First-principles data

Q: What does HSE06+D3 give for Y3MgNi2Bi4 (R3m)?
A: The formation energy per atom is -0.81 eV per atom.

Task: estimate the r²SCAN result for Al7KSi2F30 (R-3).
Answer: formation energy per atom -3.70 eV per atom

Task: estimate the r²SCAN result for HfRh2Ge (I4/mmm).
Answer: formation energy per atom -0.84 eV per atom

Q: What does r²SCAN give for Cu2Si2O5 (P2_1)?
A: The formation energy per atom is -2.09 eV per atom.

Task: estimate the r²SCAN result for SrGe (P2_1/c).
Answer: formation energy per atom -0.65 eV per atom

Q: What does r²SCAN give for Mg2LiCsO3 (Ama2)?
A: The formation energy per atom is -2.29 eV per atom.

Q: What does r²SCAN give for Li2Mg2Hf3B10 (P3m1)?
A: The formation energy per atom is -0.63 eV per atom.

Q: What does r2SCAN+rVV10 give for Na2Sc4S5 (P-3m1)?
A: The formation energy per atom is -1.90 eV per atom.